Calculated properties

* titanium(III) nitride (TiN) [Fm-3m], free-standing 1.06 nm thick (100) film, slab of 5 atomic layers, ordered N adlayer (5.6 atoms/nm²) on the top surface, 300 K, transport along [011]: r2SCAN (remark: not checked against measurements; the adsorbed layer is unstable against desorbing as molecules) ballistic conductance per width G/W at -0.2 eV relative to the Fermi level 13.4 G₀/nm, ballistic conductance per width G/W at -0.1 eV relative to the Fermi level 14.2 G₀/nm, ballistic conductance per width G/W at +0.1 eV relative to the Fermi level 15.1 G₀/nm, ballistic conductance per width G/W at +0.2 eV relative to the Fermi level 15.2 G₀/nm
* amorphous In-Ga-Zn oxide (In:Ga:Zn = 4:2:3), O vacancy holding one H (charge 0; as H on metal; the missing O was bonded to 3 In; nearest metals In at 2.1 Å, In at 2.2 Å, In at 2.3 Å, Ga at 3.0 Å and Zn at 3.4 Å): HSE06 (remark: not checked against measurements; a learned potential made the glass; a separate and much higher structure than the next lower charge's; it may ionize in a larger cell) ΔE vs. the mean of the q+1 and q−1 charge states (state q never stable if ΔE > 0) 1.94 eV
* aqueous-phase scission of the indium–oxygen bond in In(OH)2(H2O)-OIn(OH)2(H2O) (a molecular model for In2O3) by the Cl⁻ ion, with 3 extra explicit water molecules and 1 M etchant, route where the new group first attaches to the metal: LC-ωPBE-D3(BJ)/SMD//B3LYP-D4 (remark: this method missed its lab check; a structure keeps a stray imaginary mode; includes the metal's uptake of water; the metal may hold too few waters; forms with a further bridge, which can be much lower, were left out) relative free energy of the product complex (PC) at 25 °C, with the sum of the isolated reactants set to zero -27.5 kJ/mol
* hexagonal La2O3 [P-3m1], Hf on La's site next to a vacancy of La, charge -1, spin 1/2, about C1 symmetry, nucleus: O with 1 O at 2.20 Å and 5 La at 2.50 to 2.86 Å, with the most spin: HSE06 (remark: this charge is never the stable one; not fully relaxed) ¹⁷O isotropic hyperfine coupling constant -88.5 MHz, anisotropic ¹⁷O hyperfine coupling constant b (A∥ = a + 2b) -82.0 MHz, electric quadrupole interaction constant eQV_zz/h of O-17 -8.10 MHz, nuclear quadrupole coupling asymmetry η 0.11, N↑ − N↓ in the atom's Voronoi cell 0.525 electrons, integrated s spin density inside the atomic PAW sphere 0.014 electrons
* Q³ α-cristobalite SiO2(101) surface (4.9 SiOH nm⁻²), band of the O-H stretch of hydrogen-bonded OH bonded to Si (the higher in wavenumber of 2 such; one mode per cell) at the reacting site before the step Ge-O-H* + Hf(NMe2)4 → Ge-O-Hf(NMe2)3* + HNMe2 (earlier: GeCl4 binds at O-H and loses Cl as HCl, then H2O replaces the grafted group's Cl with OH, releasing HCl (three times)), cell area 1.6 nm²: PBEsol (remark: not checked against measurements; rough, from few k-points) per-cell infrared absorption intensity summed over x and y in the surface plane 530 km/mol
* titanium(IV) carbide (TiC) [Fm-3m], He trapped at a vacancy of C: RPBE on rescaled r2SCAN geometries (remark: not checked against measurements) log10 of the vacancy-to-host-atom ratio at which half of the helium is trapped at 100 °C -33.6, log10 of the vacancy-to-host-atom ratio at which half of the helium is trapped at 400 °C -18.3, log10 of the vacancy-to-host-atom ratio at which half of the helium is trapped at 800 °C -11.2
* inverse spinel dizinc stannate [P4122], B substituting for Sn (B_Sn): HSE06 nearest-neighbour B–O distance, charge state 0 1.38 Å, off-centre displacement of the B atom at charge 0 1.10 Å, nearest-neighbour B–O distance, charge state -1 1.37 Å, off-centre displacement of the B atom at charge -1 1.09 Å
* zinc-blende GaP [F-43m], Pt on Ga's site, net spin 1 μB at charge 0 and 0 μB at charge -1: HISS (remark: the spin is unsure; a lower electronic state was found; such barriers missed their lab check, and real ones can be far lower) electron capture barrier from Marcus theory (initial charge state 0) 1.78 eV, ΔEb for h⁺ capture (Marcus), initial charge state -1 0.77 eV
* baddeleyite-type hafnium(IV) oxide, C–vacancy complex (C_O–V_O), O sites with 4 Hf ligands, mean bond length 2.20 Å, and 3 Hf ligands, mean bond length 2.08 Å, net spin moment 1 μB when the charge is +3 and 0 μB when it is +2, metastable geometry at charge +3: DD-r2SCAN (remark: it has rearranged away from the named sites; one charge is never the lowest (negative U); such values missed their lab check) E_rel (q = +3, from the q = +2 geometry) 1.05 eV, electron–phonon coupling strength (Huang–Rhys factor) in charge state +3, from the geometry of charge state +2 35, ħω_eff, charge state q = +3, along the +3/+2 configuration coordinate 24 meV, E_rel (q = +2, from the q = +3 geometry) 1.06 eV, electron–phonon coupling strength (Huang–Rhys factor) in charge state +2, from the geometry of charge state +3 35, ħω_eff, charge state q = +2, along the +3/+2 configuration coordinate 24 meV
* monoclinic ZrO2 [P21/c], Ti on Zr's site, charge -1, spin 1/2, about C1 symmetry, nucleus: O with 2 Zr at 2.04 to 2.06 Å and 1 Ti at 2.06 Å, 2.06 Å from the atom with the most spin: DD-PBE0 on HSE06 geometries ¹⁷O isotropic hyperfine coupling constant 2.67 MHz, anisotropic ¹⁷O hyperfine coupling constant b (A∥ = a + 2b) -1.10 MHz, electric quadrupole interaction constant eQV_zz/h of O-17 -0.57 MHz, N↑ − N↓ in the atom's Voronoi cell 0.000 electrons
* dissociation of adsorbed Ti(CH3)Cl3 into Ti(CH2)Cl3* and H* on Al-terminated Al3Ti(110): r2SCAN+rVV10//rev-vdW-DF2 (remark: the same calculation in rev-vdW-DF2 missed its lab check) activation energy (Ea) relative to the adsorbed reactant state 1.34 eV, transition-state energy relative to the gas-phase reactant -1.00 eV
* gas-phase ligand exchange Rh(acac)(cod) + Al(CH3)2Cl → Rh(cod)Cl + Al(acac)(CH3)2, acac: acetylacetonate, cod: 1,5-cyclooctadiene: transition-state theory with Eckart tunneling on PW6B95-D3(BJ)//ωB97X-D3(BJ) (remark: not checked against measurements; overstated, as the saddle lies below the reactants) log10 k at 100 °C (high-pressure limit, k in cm³ molecule⁻¹ s⁻¹) -10.9, log10 k at 200 °C (high-pressure limit, k in cm³ molecule⁻¹ s⁻¹) -12.0, log10 k at 300 °C (high-pressure limit, k in cm³ molecule⁻¹ s⁻¹) -12.8, log10 k at 400 °C (high-pressure limit, k in cm³ molecule⁻¹ s⁻¹) -13.3
* MgZnO2 (Pmc21) with 6.25% of the Mg sites occupied by Si (1.3×10²¹ cm⁻³), neutral dopants arranged periodically in an ordered alloy, fixed undoped r2SCAN cell, without spin-orbit interaction: HSE06 on r2SCAN geometries (remark: not checked against measurements) Fermi energy measured from the bottom of the conduction band in the dopant-free host with as many added electrons and a uniform neutralizing background 1.690 eV
* anatase polymorph of TiO2 with 1 B and 1 Ta incorporated substitutionally at Ti sites for every 16 formula units, minimum-energy configuration among those examined, no residual stress, sp. gr. P1, anatase parent-cell axes (a ≤ b), monodomain at constant strain and 0 K: LDA (remark: the same calculation in r2SCAN+rVV10 missed its lab check; the cell is polar, so this may be a frozen ferroelectric's response) effective dielectric constant along the b axis over a ±1 MV/cm field range 47.2, induced dipole moment per unit volume along b at 1 MV/cm (dielectrically stiffer sense) 4.08 μC cm⁻², energy stored per unit volume in a 1 MV/cm field along the stiffer of the ±b directions 2.04 J/cm³, induced dipole moment per unit volume at 1 MV/cm along the dielectrically softer sense of b 4.10 μC cm⁻², charged energy density for a b-axis field of 1 MV/cm with the dielectrically softer polarity 2.05 J/cm³
* a shorted capacitor of polar (Pca21) HfO2 (001) between N-ended TiN(111) electrodes, 8 cation planes thick, rock-salt TiN strained to fit the film, abrupt single-domain model, polarization counted from cubic fluorite: PBEsol on r2SCAN+rVV10 geometries (remark: the same calculation in r2SCAN+rVV10 missed its lab check; an electrode reconstructed; includes any change in the interface's bonding) change in the interfacial barrier EC − EF on ferroelectric switching (P away from minus toward the electrode) -1.77 eV
* shorted capacitor of polar (Pca21) Hf0.5Zr0.5O2 (001) on Ti-ended TiN(111) and under RuAl(110), 8 cation planes thick, ordered alloy, rock-salt TiN and CsCl-type RuAl strained to fit the film, abrupt single-domain model, polarization counted from cubic fluorite, polarized toward the top interface, planes counted from the interface that the polarization points away from: r2SCAN+rVV10 (remark: not checked against measurements) Bader charge averaged over the cations in cation plane 7 2.66 e, Bader charge averaged over the cations in cation plane 8 2.33 e
* reaction Ir(hfac)(CO)2* → Ir(CO)2* + hfac* on Ir(211) precovered with 7.7 CO per nm², 1.82 nm² cell, hfac: hexafluoroacetylacetonate: rev-vdW-DF2 (remark: this method missed its lab check on clean surfaces' barriers; only an estimate, as no saddle converged) transition-state energy relative to the gas-phase reactant -0.99 eV, ΔETS relative to the clean surface (gas-phase reference for both) 2.91 eV
* orthorhombic yttrium(III) fluoride [Pnma], Ar interstitial defect (Ar_i): r2SCAN (remark: the guest may have taken a host atom's site; this charge state isn't settled) nearest-neighbour Ar–F distance, charge state +1 2.58 Å
* the reaction NH3* + O* → NH2* + OH* on Rh(111) precovered with 9.9 O per nm², 1.01 nm² cell: harmonic transition-state theory on r2SCAN+rVV10//rev-vdW-DF2 (remark: the same calculation in rev-vdW-DF2 missed its lab check on clean surfaces' barriers; the layer rearranges into a higher form than its reference, and a lower one may exist; the search may have missed a lower arrangement of the layer; the slab's lower magnetic state isn't used) log₁₀(k1/s⁻¹), forward step, per site with θ = 1 for each adsorbed reactant, T = 200 °C -2.9, log₁₀(k1/s⁻¹), forward step, per site with θ = 1 for each adsorbed reactant, T = 300 °C -0.1, log₁₀(k1/s⁻¹), forward step, per site with θ = 1 for each adsorbed reactant, T = 400 °C 1.8
* wurtzite ZnO [P63mc], Sb on Zn's site, charge +2, 1 unpaired electron: r2SCAN Sb self-force constant along the softest principal axis 22.9 eV/Å², intermediate principal on-site spring constant k_mid of antimony 24.9 eV/Å², Sb self-force constant along the stiffest principal axis 24.9 eV/Å²
* bare 2×2-reconstructed Si(111) containing adatoms and rest atoms, following chlorine adsorption to 10.4 × 10¹⁴ cm⁻², 1.53 nm² surface cell: r2SCAN+rVV10 (remark: a rebuilt layer, which a real surface needn't reach; from a provisional projection) mean Cl-Si ICOHP for added Cl bonded to 1 Si -7.16 eV, ICOBI-derived mean bond order of Cl–Si bonds formed by added Cl having 1 Si in the first coordination shell 0.90
* amorphous In-Zn oxide (In:Zn = 1:2), In atom (bonded to 5 O; to 6 O without the defect; 2.32 Å from the defect) at an O vacancy holding one H (charge +1; as H on metal; the missing O was bonded to 1 In and 3 Zn; nearest metals Zn at 1.9 Å, Zn at 2.0 Å, In at 2.3 Å, Zn at 2.6 Å and Zn at 3.4 Å): r2SCAN (remark: such values missed their lab check, which had only other elements; a learned potential made the glass) ¹¹⁵In quadrupolar coupling constant C_Q 297 MHz, asymmetry parameter of the nuclear quadrupole interaction 0.41
* bare Ag(111) following bromine adsorption, 13.9 × 10¹⁴ cm⁻² Br added, 0.86 nm² surface cell: RPBE//r2SCAN+rVV10 (remark: a rebuilt layer, which a real surface needn't reach; r2SCAN+rVV10 missed its lab check on level shifts) vacuum level relative to the Fermi level 5.42 eV, work-function difference, modified minus unmodified surface 1.16 eV
* GaN(0001) with 3 Cl per 4 outermost Ga atoms, etch step *GaCl + *N + HF(g) + HF(g) → *GaCl-F + *N-H + HF(g), where F is shared with Ga and Ga (HF splitting its H-F bond over GaCl and N, with a second HF as the proton's relay), initial N site coordination: 4 Ga at 1.93/1.94/1.95/1.98 Å, A_cell = 1.05 nm²: HSE06-D3(BJ)//r2SCAN+rVV10 (remark: not checked against measurements; other bonds change too; the polar slab has an unscreened field) E_coads of both molecules before reaction (negative if bound) -0.89 eV, reaction energy from the separated reactants to the separated products, at the best site found 0.53 eV